First-principles data

Q: What does B3LYP-D4/C-PCM with 12 explicit outer waters give for aqueous [WCl2(OH)2(H2O)2] (octahedral, triplet)?
A: The ⟨d(W–Cl)⟩ is 2.452 angstrom, the average W–OH bond length is 1.940 angstrom, the average W–OH₂ bond length is 2.159 angstrom, the number of hydrogen bonds donated to outer-sphere water molecules is 4 and the number of H-bonds accepted from outer-shell waters is 2.